First-principles data

According to DFT-PBEsol, LaCoGa3 [I4mm, No. 107] (remark: without LO-TO splitting) has a top optical phonon of 269 cm-1.
At the r2SCAN+D3(BJ)-ATM level, BiAsO4 [I41/a] (remark: without LO-TO splitting) shows a top optical phonon of 813 cm-1.
According to DFT-PBEsol, YAg4In [F-43m] has a volume of 19.4 Å³/atom.
According to HSE06+BSE, tetragonal scheelite LuNbO4 (+1% biaxial strain in the (001) plane) (remark: doubtful) has a binding energy of the lowest direct exciton of 0.808 eV, an energy of the lowest bright exciton of 4.905 eV and a refractive index at 589 nm with excitons of 2.241.
According to PET-OMAD-S (machine-learned potential), NaScTe2 [P-3m1, No. 164] has a volume of 28.1 Å³/atom.
According to PET-OMat-S (machine-learned potential), Hf3NbNi2 [Fmm2, No. 42] has a volume of 17.3 Å³/atom.
At the DFT-PBEsol level, CaNiBN [P4/nmm] shows a volume of 11.5 Å³/atom.
According to DFT (r2SCAN), AgIn2Ga3S4Se4 [P2, No. 3] has an energy of formation of -0.68 eV/atom.
According to rVV10, B2BrI5 [Pm, No. 6] has a shear modulus (Hill average) of 5.53 GPa, a Young's modulus (Hill average) of 14.00 GPa and a Poisson's ratio (Hill average) of 0.266.
According to PBE0, NaTe [P63/mmc, No. 194] has a computed smallest direct gap of 1.569 eV.
According to HISS, Ag3SeO4F [P-43m, No. 215] has a computed smallest direct gap of 4.087 eV, a hole mass (harmonic mean over directions) of 1.482 m_e, a shear modulus (Hill average) of 6.27 GPa, a Young's modulus (Hill average) of 18.20 GPa, an elastic constant C11 of 66.40 GPa and an elastic constant C12 of 59.05 GPa.
At the hybrid DFT (HSE06) level, BaSrCa2Sn2 [Pmn21] shows a mean distance from Sr to its 16 nearest neighbours of 4.054 Å.
At the hybrid DFT (HSE06) level, rutile GeO2 [P42/mnm] (-2.25% biaxial strain in the (110) plane, other dimensions held) shows a computed smallest direct gap of 4.466 eV. In the lab, unstrained GeO2 (rutile, P42/mnm) shows a band gap of 4.6 eV.
According to DFT (r2SCAN), BaCaMo2O8 [I-4, No. 82] has a static permittivity of 11.8.
At the DFT (LDA) level, NaLiCs2S2 [C2/m, No. 12] shows an energy of formation of -1.18 eV/atom.
At the SOGGA level, HgSn2ZnS4 [C2/m, No. 12] (remark: doubtful: the gap is so narrow that the bands may be crossed or inverted) shows a computed band gap of 0.12 eV.